Fe-Pt-Ni compound Fe2Pt2Ni7 in C2/m, #12 by PBEsol -> average DOS within approximately ±0.4 eV of the Fermi level 1.222 states/eV per atom, DOS spin polarization near EF -44.16 %, largest atomic spin magnetic moment 2.695 μB
CsCl-type AlPd, Bi replacing Pd (Bi_{Pd}), 1 of 16 replaced by MS-PBEl -> average DOS within approximately ±0.4 eV of the Fermi level 0.288 states/eV per atom
Sc5ZrP6 in C2/m, neutral Sc-on-P antisite (site 2 of 2), 36-atom cell by r2SCAN+SOC -> average DOS within approximately ±0.4 eV of the Fermi level 0.345 states/eV per atom
AlB2-type HfB2 in P6/mmm, neutral B interstitial, 24-atom cell by r2SCAN -> average DOS within approximately ±0.4 eV of the Fermi level 0.137 states/eV per atom
Ag-Cu-In compound AgCuIn4 in Fmmm, #69, Pt replacing Cu (Pt_{Cu}), 1 of 4 replaced by HSE06 (remark: doubtful: the average over energy may be far from the value at the Fermi level itself, and can even change the other way) -> average DOS within approximately ±0.4 eV of the Fermi level 0.321 states/eV per atom
NiAs-type AlP in P63/mmc, #194, Ni replacing Al (Ni_{Al}), 1 of 18 replaced by OFR2 -> average DOS within approximately ±0.4 eV of the Fermi level 0.209 states/eV per atom
BiTi4N2S in P-6m2, #187, Zr replacing Ti (Zr_{Ti}) (site 1 of 2), 1 of 16 replaced by r2SCAN -> average DOS within approximately ±0.4 eV of the Fermi level 0.497 states/eV per atom
Co-Rh-Pt-Al compound CoRhPtAl4 in C2/m, #12 by TM -> average DOS within approximately ±0.4 eV of the Fermi level 0.357 states/eV per atom